Simulation summary

We ran DFT-r2SCAN on a La-on-Hf substitution neighboring a B-on-Si substitution in tetragonal hafnium silicate (HfSiO4) (No. 141) (charge 0, Cs symmetry, atom: the defect's B, with 4 O as neighbours) and found that its largest eigenvalue of the on-site force-constant matrix (all other atoms held fixed) is 43.4 eV/Å², its second-largest eigenvalue of the single-atom Hessian (all other atoms frozen) is 38.8 eV/Å² and its on-site IFC (softest axis, other atoms fixed) is 11.0 eV/Å².
When wurtzite AlN with 16.7% Mg and 16.7% Hf on the cation sublattice ((0001) film at -2% biaxial strain, one quasi-random Al32Mg8Hf8N48 cell, uniform polarization reversal through the layered hexagonal structure) is calculated with DFT-r2SCAN (remark: the same calculation in r2SCAN+rVV10 missed its lab check; real films switch at far lower fields), the theoretical intrinsic coercivity from the steepest slope of the polarization-reversal path, forward is 33.0 MV/cm and the intrinsic coercive field from max. dE/dP along the path, backward switching is 32.7 MV/cm.
When the reaction Ru(C2H5)Cp(CO)2* → RuCp(CO)2* + C2H5* on Ru(0001) precovered with 5.0 C2H5 per nm² (1.59 nm² cell) is calculated with rev-vdW-DF2 (remark: this method missed its lab check on clean surfaces' barriers; the layer rearranges into a higher form than its reference, and a lower one may exist; the search may have missed a lower arrangement of the layer; it binds differently on the clean surface), the change in transition-state energy from the clean surface, with both energies relative to the gas is 2.04 eV.
When Ir on Ge's site in cristobalite-like GeSe2 (I-42d) is calculated with G0W0@r2SCAN + r2SCAN+rVV10 relaxation energies (remark: spin-orbit coupling matters here, and is left out; less sure for a partly filled d or f shell; not converged with the cell's size; not checked against measurements), the (+/0) CTL above the VBM is 0.79 eV and the acceptor ionization energy (0/-) is 1.42 eV.
We ran DFT-r2SCAN on an O atom (bonded to 3 Ga; 2.46 Å from the defect) at an O vacancy (charge +2; the missing O was bonded to 3 Ga; nearest metals Ga at 1.9 Å, Ga at 2.2 Å, Ga at 2.6 Å, In at 2.8 Å and Ga at 3.1 Å) in non-crystalline In-Ga oxide of metal composition In:Ga = 1:2 (remark: not checked against measurements; a learned potential made the glass; includes a lasting rearrangement of the glass; without the cell's charged background, about 0.2 eV higher per unit of positive charge; with the core hole its sign may differ) and found that its initial-state oxygen 1s core-electron binding energy minus its mean value in the film without defects is 0.10 eV and its initial-state O 1s core-level shift (CLS) from the same atom's binding energy in the pristine structure is 0.33 eV.
We ran r2SCAN+rVV10 on the band of the Zr-N stretch of N bonded to two C and Zr (mixed with the rock of CH3 bonded to N; the higher in wavenumber of 2 such; one mode per cell) at the reacting site after the step O-SiMe3* + ZrCp(NMe2)3 → O-Zr(C5H5)(NMe2)2* + SiMe3(NMe2) (earlier: SiMe3(NMe2) binds at O-H and loses NMe2 as HNMe2) on α-cristobalite SiO2(101) with 4.9 single silanols per nm² (1.6 nm² cell) (remark: not checked against measurements; the product may have lower forms) and found that its I_IR per cell (E ⊥ surface) is 0.3 km/mol.
When a C atom (in C5H7O2; bonded to H and 2 C, and to W of the surface) of the adsorbed product of the step Cu(acac)2 → Cu(acac)* + acac* on clean W(110) (coverage 0.88 per nm²) is calculated with r2SCAN ΔSCF on r2SCAN+rVV10 geometries (remark: not checked against measurements; the product may have lower forms), the shift in C 1s core ionisation energy (binding energy plus adsorbate-free surface work function) relative to carbon attached to 4 H in CH4 gas is -1.76 eV, the C 1s binding-energy shift excluding final-state relaxation, with the pre-adsorption surface work function added (reference: C bonded to 4 H in gas-phase CH4) is 2.44 eV and the final-state (FS) term of the C 1s CLS (ref. C bound to 4 H in CH4 gas, adsorbate-free surface WF added) is -4.20 eV.
When N on O's site with added H near the interface of amorphous SiO2 on amorphous InGaZnO4 (6.5 Å into the amorphous InGaZnO4 from interface 1) is calculated with TASK (remark: one site in one model; one charge is only metastable; the glass itself may hold the carrier; the same calculation in HSE06 missed its lab check), the (+1/0) charge transition level above the a-InGaZnO4 VBM is -0.01 eV.
We ran ωB97M-V/SMD//B3LYP-D4 on NH4⁺-assisted cleavage by F⁻ of the Si–O bond in a Si(OSiH3)2(OH)-OH cluster representing SiO2 in water (3 further explicit waters, etchant at 1 mol/L, its parts already together, associative path) (remark: this method missed its lab check; the change with temperature is unreliable) and found that its ΔG‡(80 °C, largest rise from reactants or any earlier minimum) is 72.9 kJ/mol and its log10 of the per-bond transition state theory rate in s⁻¹ at 80 °C with 1 M preformed etchant complex is 2.1.
We ran DFT-HSE06 on interstitial Al in wurtzite AlN (P63mc) (net spin 0 μB at charge +1 and 1 μB at charge 0) (remark: such barriers missed their lab check, and real ones can be far lower) and found that its classical e⁻ capture barrier (CCD curve crossing, q_initial = +1) is 0.04 eV and its Marcus-theory energy barrier to electron capture, initial charge +1 is 0.04 eV.
We ran HSE06 ΔSCF on r2SCAN geometries on the H interstitial neighboring a Zn-site vacancy in zincblende zinc sulfide (No. 216) (charge -1, atom: S with 3 Zn at 2.26 to 2.27 Å, 2.2 Å from the defect) (remark: such values missed their lab check, which had only other elements) and found that its S 2p core-level shift relative to the perfect crystal is -1.19 eV.
When the ligand transfer F* + AlH(CH3)2 → H* + AlF(CH3)2, which hands H to a top Al atom (originally bonded to 5 F) on a-AlF3 (1.39 nm² cell) is calculated with transition-state theory on rev-vdW-DF2//r2SCAN+rVV10 (remark: r2SCAN+rVV10 missed its lab check on barriers; a higher saddle may lie on the way; one site of one small amorphous model; the barrier may be largely the molecule's release from another site; the products lie above the transition state), the log10 of the kinetic constant in s⁻¹ for the adsorbed molecule passing over the barrier at 150 °C is 3.4, the log10 of the kinetic constant in s⁻¹ for the adsorbed molecule passing over the barrier at 250 °C is 5.2 and the log10 of the kinetic constant in s⁻¹ for the adsorbed molecule passing over the barrier at 350 °C is 6.5.
We ran DFT-r2SCAN on a Ga atom (neighbours O at 1.82, 1.83 and 1.90 Å; H at 1.70 Å; nearest metal Zn at 3.08 Å; 1.7 Å from the defect) at an O vacancy holding one H (charge +1; as H on metal; the missing O was bonded to 1 Ga and 2 Zn; nearest metals Zn at 1.8 Å, Ga at 1.8 Å, Ga at 2.8 Å, Zn at 2.9 Å and Zn at 3.4 Å) in amorphous In-Ga-Zn oxide (In:Ga:Zn = 1:3:6) (remark: not checked against measurements; a learned potential made the glass; without the cell's charged background, about 0.2 eV higher per unit of positive charge; with the core hole its sign may differ) and found that its initial-state gallium 1s core-electron binding energy minus its mean value in the film without defects is 0.05 eV and its initial-state Ga 1s core-level shift (CLS) from the same atom's binding energy in the pristine structure is 0.65 eV.
When the reaction Zr-O + HBr → Zr-Br + H-O of one molecule with one Zr-O bond in Zr2Al2O7 (amorphous) (at one 2.11 Å bond picked as typical, with the attacked Zr bonded to 7 O, and the leaving O to 1 Al and 2 Zr at angles of 107° and 115° to the bond) is calculated with PBE0-D3(BJ) on r2SCAN+rVV10 geometries (remark: a learned potential made the glass; the molecule falls apart with no barrier; the attacked bond doesn't fully break), the calculated zone-centre energy gap of the cell at the product geometry is 5.62 eV.
We ran PBE0-D3(BJ)/SMD//B3LYP-D4 on the aqueous cleavage of the Ge-Ge bond of GeH2(OH)-GeH3 (a cluster model of germanium) by water (helped by H3PO4) (3 further explicit waters, etchant at 1 mol/L, direct path with no adduct) (remark: this method missed its lab check; ωB97M-V's barriers for Ge and SiGe are far above those from measured etch rates) and found that its ΔG‡(25 °C, largest rise from reactants or any earlier minimum) is 149.1 kJ/mol and its log₁₀(k_TST/s⁻¹) per bond (25 °C, [etchant] = 1 M) is -13.3.
When H interstitial close to the Si(001)/SiO2 interface (2.7 Å into the amorphous SiO2 from interface 1, bonded to 1 O at charge +1, bonded to 1 Si at charge -1) is calculated with HISS (remark: one site in one model; shallow levels aren't counted; its depth differs with its charge), the energetically favored charge state with E_F at the VBM of silicon is 1 e and the charge state of lowest formation energy at the Si conduction band minimum is -1 e.
We ran ωB97M-V/SMD//B3LYP-D4 on the aqueous cleavage of the Si-Si bond of Si(OH)3-Si(SiH3)2GeH3 (a cluster model of SiGe) by HF (3 further explicit waters, etchant at 1 mol/L, associative path) (remark: this method missed its lab check) and found that its relative electronic energy of the product complex (separated reactants set to zero) is -158.3 kJ/mol.
We ran DFT-r2SCAN on an extra H atom in amorphous Ru72B28 (mean over cells, at the highest saddle of the easiest endless path) (remark: a learned potential made the glass) and found that its d_NN of H is 1.69 Å and its hydrogen coordination number is 3.3.
When an O-on-N substitution neighboring a Mn-on-Ga substitution in α-gallium nitride (charge +1, spin 2, about Cs symmetry, nucleus: Ga with 4 N at 1.94 to 1.98 Å, 3.13 Å from the atom with the most spin, mean of 2 alike) is calculated with DD-PBE0 on HSE06 geometries, the e²qQ/h for ⁶⁹Ga is 10.4 MHz and the spin density integrated over the atom's Voronoi cell is 0.003 electrons.
When the gas-phase formation of InH2(CH3) and AlH2(CH3) from InH(CH3)2 and AlH3 via ligand exchange is calculated with ωB97X-D3(BJ), the first reactant's reacting In–C bond length is 2.15 Å, the In–C Mayer bond order in the first reactant (reacting bond) is 1.02, the Hirshfeld charge q_In in reactant 1 is 0.55 e, the length of the reacting Al–H bond in the second reactant is 1.59 Å, the Mayer bond order (MBO) of the reactive Al–H bond in the second reactant is 0.95 and the Hirshfeld charge on Al in the second reactant is 0.49 e.
We ran optB86b-vdW on r2SCAN geometries on Mn migration by the vacancy mechanism in IrSi (Pnma) (on Ir's site, paired with a vacancy of Ir, axes b < a < c) (remark: not checked against measurements) and found that its solute–vacancy binding energy (positive = attractive) is 0.01 eV.
We ran DFT-r2SCAN on a Zn atom (bonded to 4 O; to 5 O without the defect; 3.87 Å from the defect) at interstitial H (charge -1; as a hydroxyl; nearest metals Ga at 2.2 Å, Ga at 2.2 Å, Zn at 2.4 Å, Ga at 2.9 Å and Ga at 3.1 Å) in amorphous Ga-Zn oxide (Ga:Zn = 2:1) (remark: such values missed their lab check; a learned potential made the glass; metals trap two of the electrons) and found that its ⁶⁷Zn NMR quadrupolar coupling parameter C_Q is 17.1 MHz and its EFG asymmetry parameter η is 0.26.
When a substitutional Te impurity neighboring a substitutional Au impurity in c-silicon (charge 0, spin 1/2, about Cs symmetry, nucleus: Au with 3 Si at 2.35 to 2.38 Å and 1 Te at 2.75 Å, part of the defect and with the most spin) is calculated with DFT-HSE06 (remark: transition-metal guests' couplings missed their lab check; the orbital term is left out, and may be large), the ¹⁹⁷Au hyperfine A-tensor eigenvalue closest to zero is -4.13 MHz, the middle-magnitude ¹⁹⁷Au hyperfine A-tensor eigenvalue is -61.7 MHz, the A(¹⁹⁷Au) principal value (largest in magnitude) is -70.0 MHz and the core contribution to the ¹⁹⁷Au Fermi-contact term (A_1c) is -5.10 MHz.
When Zn interstitial in a-Zn2SiO4 (charge +2, Fermi level at mid-gap, mean over cells' lowest sites) is calculated with DD-PBE0 on r2SCAN geometries (remark: not checked against measurements; a learned potential made the glass), the dissolution energy with respect to a free Zn atom is -3.09 eV.
We ran LAK on r2SCAN geometries on a Ga atom (with a share of the trapped electrons; neighbours O at 1.87, 1.93 and 1.97 Å; nearest metal Ga at 2.58 Å; 2.96 Å from the defect) at interstitial H (charge -1; as a hydroxyl; nearest metals Zn at 2.6 Å, Ga at 2.6 Å, Zn at 2.7 Å, Zn at 2.8 Å and Ga at 2.9 Å) in non-crystalline Ga-Zn oxide of metal composition Ga:Zn = 1:1 (remark: such values missed their lab check; a learned potential made the glass; metals trap two of the electrons) and found that its ⁷¹Ga quadrupolar coupling constant C_Q is 33.3 MHz and its EFG asymmetry parameter η is 0.49.
When Cr on Ti's site in tetragonal SrTiO3 (I4/mcm) (net spin 2 μB at charge 0 and 3 μB at charge -1) is calculated with DFT-HSE06 (remark: the carrier changes its orbital on the way; depends on the cell's size; may include a distortion of the host itself; such barriers missed their lab check, and real ones can be far lower), the classical e⁻ capture barrier (CCD curve crossing, q_initial = 0) is 0.15 eV, the Marcus-theory energy barrier to electron capture, initial charge 0 is 0.20 eV and the hole capture barrier from Marcus theory (initial charge state -1) is 0.01 eV.
When outward diffusion of N at the ferromagnetic Co(0001) surface (the most weakly bound atom of an adsorbed layer of 10.5 N atoms/nm² (5 per cell), with the others left on the surface, from its most stable site 2.15 to 4.3 Å deep to that up to 2.15 Å deep) is calculated with RPBE on rescaled rev-vdW-DF2 geometries (remark: not checked against measurements), the overall classical barrier height (ZPE excluded) is 1.18 eV.
We ran PBEsol on HSE06 geometries on interstitial H (charge +1; 0.7 Å into the amorphous HfO2 from the interface; nearest its centre are H at 0.0 Å, O at 1.0 Å and O at 1.6 Å) in a stack of amorphous HfO2 on amorphous Al2O3 (remark: atoms' shifts narrowly missed their lab check; one small model of the interface; includes a wider rearrangement of the stack) and found that its defect-induced initial-state O 1s binding-energy shift for one atom 3.1 Å from the defect center (highest value among 3 site types at that distance) is 0.25 eV, its initial-state O 1s core-level shift (CLS) in binding energy due to the defect for a single atom at 3.2 Å from its centre (lower in value of 2 inequivalent sites there) is -0.15 eV, its change in O 1s binding energy on introducing the defect (initial-state model, single atom, higher in value of 2 kinds of site 3.2 Å from the defect centre) is 0.13 eV and its initial-state Al 2p binding energy shift due to the defect, for a single atom 3.5 Å from the defect centre is 0.11 eV.
We ran optB88-vdW//rev-vdW-DF2 on the reaction Zr(cyclo[C(CH3)CHCCHCH])* → Zr* + cyclo[C(CH3)CHCCHCH]* on Al-terminated D023-ZrAl3(110) (remark: this method puts whole depositions too far uphill) and found that its surface reaction energy ΔE, each adsorbate in its own cell is 1.62 eV.
We ran r2SCAN+rVV10 on h-BN-like GaN with 4.17% Dy substitution on the cation sublattice, layers constrained to be planar (stress-free, one quasi-random Ga46Dy2N48 cell) and found that its mean Ga charge state from Bader partitioning, positive for electron loss is 1.70 e, its mean Dy charge state from Bader partitioning, positive for electron loss is 1.91 e and its mean N charge state from Bader partitioning, positive for electron loss is -1.71 e.
We ran r2SCAN on HSE06 geometries on an Al-site vacancy neighboring a N-on-O substitution in theta-alumina (No. 12) (charge 0, spin 1, on the Al site with 4 O at a mean 1.77 Å and the O site with 3 Al at a mean 1.83 Å, about Cs symmetry, nucleus: Al with 4 O at 1.76 to 1.84 Å and 1 N at 2.30 Å, 2.3 Å from the atom with the most spin, mean of 2 alike) (remark: the isotropic part lacks core polarization) and found that its ²⁷Al isotropic hyperfine coupling constant is -3.65 MHz and its axial part b of the aluminum-27 hyperfine interaction (A∥ = A_iso + 2b) is 1.72 MHz.
When the aqueous equilibrium [Mg(C2HO4)(H2O)4]⁺ ⇌ [Mg(C2O4)(H2O)4] + H⁺ (ligand, in any protonation state: oxalate) is calculated with r2SCAN-D4/SMD//B3LYP-D4 with 12 explicit outer waters (remark: the same calculation in ωB97M-V/SMD missed its lab check; the method's mean absolute error on like measurements is 2.6 log units), the pKa (25 °C) is -1.7.